Crystal & System & Method & Remark & Core-level Ga 2p binding-energy shift (relative to its element's mean in the defect-free film, mean over 6 sites where that is Ga) [eV] & Core-level Ga 2p binding-energy shift (relative to its element's mean in the defect-free film, lowest of 6 sites where that is Ga) [eV] & Core-level Ga 2p binding-energy shift (relative to its element's mean in the defect-free film, highest of 6 sites where that is Ga) [eV] \\
\hline
amorphous InGaZnO4 generated with a cooling rate of 3 K/ps & nearest metal to an H on metal at interstitial H (charge -1) & r2SCAN ΔSCF & not checked against measurements; a learned potential made the glass; without the cell's charged background, about 0.2 eV higher per unit of positive charge; some sites include a lasting rearrangement of the glass; most sites probably have a lower form & -0.25 & -0.42 & -0.09 \\